Computed values

compound  symmetry  system  functional  remark  result
SnGe6Se3Te4  Cm  neutral Se vacancy (site 1 of 3), 42-atom cell  vdW-DF-cx  -  calculated electronic gap between occupied and empty levels 0.000 eV
GaIr₂Ca₂Si  P4mm, tetragonal  neutral antisite Ir on the Ca sublattice (8-fold site), 24-atom cell  r2SCAN  -  mean outward displacement of first-shell atoms from the defect site -0.086 Å; maximum host-atom displacement 0.291 Å
Co₄TaNb₂TiSi₄  Pmm2, orthorhombic  -  PET-OMat-S (machine-learned potential)  -  bulk modulus B_0 179 GPa
RuFeP4  P2/m  (110) surface, 4.9 Å film  N12  doubtful  workfunction 4.4 eV
NbW2Mo3  Cmmm  (010) surface, 4.7 Å film  r²SCAN+D3(BJ)-ATM  -  E_surf 4.5 J/m²
Ag₂Pd₅Sc  I4/mmm, tetragonal  -  r2SCAN  -  calculated bandgap 0.0 eV
Ga₄PdSc₅  P4/mmm, tetragonal  -  PET-OMAD-S (machine-learned potential)  without LO-TO splitting  ω_max(Γ) 249 cm^-1
SnSr₄P(101) surface  P4/mmm, tetragonal  4.4 Å film  SevenNet-0 (machine-learned potential)  -  E_surf 0.3 J/m²
MnHf₄  I4/m, tetragonal  neutral missing Hf atom, 25-atom cell, Hf-rich  PBEsol  -  energy of formation 2.5 eV
AlRhLi₂  F4̄3m, cubic  -  PBEsol  doubtful: two programs disagree under PBEsol  real refractive index (193 nm) 0.895; extinction coefficient κ (λ = 193 nm) 1.093
CaMgGe  P4/nmm  (001) surface, 14.6 Å film  r²SCAN+rVV10  -  ionization energy 2.2 eV
InPdPtLa(112̄0) surface  P6̄m2, hexagonal  11.5 Å film  SCAN+rVV10  doubtful: it includes the strain energy of another functional's geometry  E_surf 1.3 J/m²
perovskite calcium metaplumbate(001) surface  -  11.3 Å film  HSE06  -  mean distance to the closest neighbouring atom 2.165 Å; slab thickness between the outermost nuclei 10.17 Å; closest atom–atom distance 2.033 Å
TaNiP  Pnma  (100) surface, 12.1 Å film  HISS  -  workfunction 5.2 eV
Y4PtSe2S  P2/m  -  r2SCAN  -  near-Fermi-level density of states (DOS, window half-width ≈ 0.4 eV) 0.543 states/eV per atom
La3Au2As4  C2/m  -  PBEsol  -  E_f -1.0 eV atom⁻¹
Ge₂Te₂S(100) surface  Cmc2₁, orthorhombic  7.7 Å film  PBEsol  -  workfunction 5.1 eV
Pb₃SeTe₂(010) surface  Pmmn, orthorhombic  9.5 Å film  HSE06  -  E_surf 0.2 J/m²
NiPd₂Te₄  C2/m, monoclinic  -  HSE06  doubtful: it includes the strain energy of another functional's geometry  E_f -0.4 eV atom⁻¹
CrHfSi(010) surface  Pnma, orthorhombic  5.1 Å film  r2SCAN  doubtful  E_surf 2.2 J/m²
ZrIrPdAl  F-43m  Ti substituting for Zr, 1 in 8  r2SCAN  -  lattice parameter a 6.351 Å; ⟨d⟩ from the doped site to its 8 NNs 2.651 Å; ΔV_atom/V_atom -1.206 %
In₄NAs₃  P4̄m2, tetragonal  neutral missing In atom (next to 2 N), 32-atom cell  r2SCAN  doubtful: the result may have an error that comes from the set-up or the analysis  mean outward displacement of first-shell atoms from the defect site 0.373 Å
delafossite CuAlO2  R-3m  Pd substituting for Al, 1 in 13  vdW-DF2  doubtful: it includes the strain energy of another functional's geometry  substitution energy E_sub 7.6 eV
HfSc₂Ge₂(100) surface  P4/mbm, tetragonal  14.2 Å film  r²SCAN+SOC  doubtful: it includes the strain energy of another functional's geometry  E_surf 1.9 J/m²